Bi2Au3La3Sb2 in I2_13, temperature: 900, bands: hse06, doping: 20
functional: Boltzmann transport at a constant relaxation time (r2SCAN's bands fitted to HSE06's, without spin-orbit coupling)
S (p-type, 10²⁰ cm⁻³, 900 K, constant τ): 351 μV K⁻¹
inertial (conductivity) effective mass at 900 K with 10²⁰ holes/cm³: 1.55 m0
p-type Fermi surface complexity factor Nv*K* at 10²⁰ cm⁻³ and 900 K: 1.9
p-type PF_max (900 K, τ = 10 fs): 41.8 μW/(cm K²)
peak thermoelectric power factor (PF) for holes along the most favourable axis at 900 K with a constant relaxation time of 10 fs: 41.8 μW/(cm K²)
p-type PF_best/PF_worst at 900 K and the optimal doping for the best axis: 1.0